DFT results

Crystal, lab value, Method, Result
fcc Au, bulk modulus = 173.2 GPa (300 K), DFT (PBE), K_0 141 GPa
rutile (TiO2), "formation enthalpy = -944 kJ/mol (rutile, 298.15 K)", DFT (PBEsol), formation enthalpy -3.14 eV atom⁻¹